At the r²SCAN level, Al3Lu2Ru in P6_3/mmc, No. 194 shows a formation energy of -0.69 eV/atom.

According to r²SCAN, holmium aluminate in Pnma, No. 62 has a formation energy of -3.68 eV/atom.

At the r²SCAN+D4 level, BiFO2Zn in P4mm, No. 99 shows a formation energy of -1.83 eV/atom.

According to HSEsol, LiO5Sr2Ta in Imma, No. 74 has a formation energy of -2.90 eV/atom.

According to r²SCAN, Ir11La4 in C2/m, No. 12 has a formation energy of -0.55 eV/atom.

At the r²SCAN level, Cl6LuTm in C2/c, No. 15 shows a formation energy of -2.60 eV/atom.

At the r²SCAN+rVV10 level, LaSbSe4Sr in Pnma, No. 62 shows a formation energy of -1.63 eV/atom.

At the r²SCAN level, LaYCu4 in C2/m shows a formation energy of -0.21 eV/atom.

At the r²SCAN+rVV10 level, Nb2S6Sn in P-3m1, No. 164 shows a formation energy of -0.94 eV/atom.

At the r²SCAN+rVV10 level, C6LiNa5O12 in P-1, No. 2 shows a formation energy of -1.68 eV/atom.

According to r²SCAN, Sc17RuTaMo2O36 in P1 has a formation energy of -3.41 eV/atom.

At the r²SCAN+rVV10 level, AlMgSbTe in Pmn2_1, No. 31 shows a formation energy of -0.58 eV/atom.

At the r²SCAN level, AsDy15O24 in P1, No. 1 shows a formation energy of -3.72 eV/atom.

At the r²SCAN level, Ni2Al4Se in R-3m shows a formation energy of -0.58 eV/atom.

At the r²SCAN level, titanium aluminide in Pmma, No. 51 shows a formation energy of -0.44 eV/atom. In experiments on TiAl (P4/mmm), the formation enthalpy is -75 kJ/mol (298 K).

At the r²SCAN+rVV10 level, In4MgSn in P-6m2, No. 187 shows a formation energy of 0.02 eV/atom.

According to r²SCAN, B2CoFe4Si in I4/mcm, No. 140 has a formation energy of -0.22 eV/atom.

According to r²SCAN, K5AgP2 in P63/mmc has a formation energy of -0.40 eV/atom.

At the r²SCAN+rVV10 level, Au2S2Sr in I4_1/amd, No. 141 shows a formation energy of -1.02 eV/atom.

According to r²SCAN+rVV10, Cu3Hf5In3Pb2Pt2 in Cm, No. 8 has a formation energy of -0.44 eV/atom.

According to r²SCAN, C5Hf2MoNbZr in P6_3mc, No. 186 has a formation energy of -0.80 eV/atom.

At the r²SCAN level, Ca8Ge11MoO32 in C2, No. 5 shows a formation energy of -2.37 eV/atom.

At the HSE level, AgAlAs2SeSr2 in R3m, No. 160 shows a formation energy of -1.11 eV/atom.

At the r²SCAN+U level, Co2Ge3O12Sb in P2_1, No. 4 shows a formation energy of -1.53 eV/atom.

According to r²SCAN, Al2MgPt2 in P-3m1, No. 164 has a formation energy of -0.97 eV/atom.

At the r²SCAN level, Ta8Si4BiSb3 in I422 shows a formation energy of 0.34 eV/atom.

According to r²SCAN, InAlSe3 in Cc has a formation energy of -0.85 eV/atom.

At the r²SCAN+rVV10 level, Mg3Se2S in C2 shows a formation energy of -1.51 eV/atom.

At the r²SCAN+rVV10 level, OsCl3 in P63/mcm shows a formation energy of -0.57 eV/atom. Experiment gives OsCl3 (phase not stated) a formation enthalpy of -45.5 kcal/mol, or -0.493 eV/atom (298 K).

At the r²SCAN+rVV10 level, Nb4Pt4In3Ga in I-42m shows a formation energy of -0.57 eV/atom.

At the r²SCAN level, Bi2Hf31O88Ti11 in P1, No. 1 shows a formation energy of -3.52 eV/atom.

According to r²SCAN+U, pyrochlore Y2Ti2O7 in Fd-3m has a formation energy of -3.68 eV/atom. In experiments on it, the formation enthalpy is -3874 kJ/mol (298 K).